DFT results

compound; symmetry; case; functional; remark; result
splitting of Co(CH2CCH2)(CO)3* into co-products Co(CH2CCH2)(CO)2* and CO* on the (0001) face of cobalt; -; -; rev-vdW-DF2; this method puts whole depositions too far uphill; reaction energy with each species adsorbed separately -0.13 eV
bare TiN(100); -; "N atom (in C2H6N; bonded to 2 C, and to Ti of the surface) of the adsorbed product of the step Hf(NMe2)4 → Hf(NMe2)3* + NMe2*, coverage 0.86 per nm²"; RPBE ΔSCF on r2SCAN+rVV10 geometries; "not checked against measurements; the program warned about the relaxation's electronic state; the product may have lower forms; the hole is probably overscreened in this small cell"; chemical shift of the nitrogen 1s binding energy relative to N with 2 C and one Hf as neighbours in TDMAH vapour, with the surface's pre-adsorption work function added -2.32 eV
TaN; P-6m2; unsupported (10-10) film with a thickness of 0.51 nm, made, 4 atomic layers thick, inequivalent surfaces, Ta termination on top, current in the [1-210] direction at 300 K; r2SCAN; "not checked against measurements; a lower magnetic state may have been missed"; "G_ball/W 4.86 G₀/nm; ballistic conductance per unit area 0.741 ×10¹⁵ S/m²; ballistic conductance per unit area relative to bulk 20.7; fraction of bulk conductivity at the same constant scattering time 23.0"
wurtzite BeO; P63mc; Cl replacing O (Cl_O); r2SCAN; may be far off, from a poor partition; "chlorine Bader net charge at a total defect charge of +1 -0.91 e; chlorine Bader net charge at a total defect charge of 0 -0.92 e; chlorine Bader net charge at a total defect charge of -1 -0.93 e"
a-InGaZnO4 at a low density of 5.53 g/cm³; -; "O atom (bonded to 2 In and 1 Ga; 3.26 Å from the defect) at an O vacancy (charge +2; the missing O was bonded to 2 In, 1 Ga and 1 Zn; nearest metals Ga at 2.0 Å, Zn at 2.0 Å, In at 2.2 Å, In at 2.7 Å and In at 2.8 Å)"; r2SCAN; "not checked against measurements; a learned potential made the glass; without the cell's charged background, about 0.2 eV higher per unit of positive charge; with the core hole its sign may differ"; "initial-state O 1s core-level binding energy shift relative to the O average in the defect-free film 0.32 eV; initial-state chemical shift of the O 1s XPS binding energy from the same atom's defect-free value 0.15 eV"
periodic stack of TiO2 and ZrO2 (001) layers sharing one rutile lattice; -; periodic 2/2 stack of cation planes, vanishing stress tensor, sp. gr. I-4; PBEsol; not checked against measurements; "minimum Γ-point optical phonon wavenumber (24-atom cell, without LO/TO splitting) 56 1/cm; Gamma-point frequency of the top optical branch (24-atom cell, nonanalytic term omitted) 784 1/cm"
alpha-Al2O3; -; Zn replacing Al (Zn_Al), charge +1, spin 1, about C3 symmetry, nucleus: Al with 6 O at 1.84 to 1.98 Å, 1.9 Å from the atom with the most spin, mean of 3 alike; PBEsol on HSE06 geometries; the isotropic part lacks core polarization; "isotropic ²⁷Al HFCC -4.54 MHz; axial part b of the aluminum-27 hyperfine interaction (A∥ = A_iso + 2b) 0.49 MHz"
reaction MoOCl4(g) + 5 SiH3Cl(g) → MoSi2(s) + 2 SiCl2(g) + SiO(g) + 5 H2(g) + 5 HCl(g); -; -; RPBE//rev-vdW-DF2; this method missed its lab check, putting depositions too far uphill; "electronic energy change of the reaction, ΔE 3.89 eV; ΔG at 200 °C with each gas at 1 bar -0.57 eV; ΔG at 300 °C with each gas at 1 bar -1.42 eV; ΔG at 400 °C with each gas at 1 bar -2.27 eV"